Computed values

Eu$_3$N$_2$Cl (space group P6$_3$/mmc) by DFT-r2SCAN -> calculated bandgap energy 0.00 eV
GeSeBr$_2$ (space group Pnna) by r2SCAN+rVV10 -> E_above_hull 12 meV per atom, cohesive energy 2.95 eV/atom, density ρ 4.12 g/cm^3